DFT results

Compound	Space group	System	Theory	Remark	M_tot per cell [μB]	max. atomic spin moment ms [μB]
SnSi5C6	P3m1	neutral Si vacancy (site 5 of 5), 36-atom cell	SCAN	doubtful: the moment doesn't fit the electron count, so bands are partly filled on this k-mesh	3.54	0.441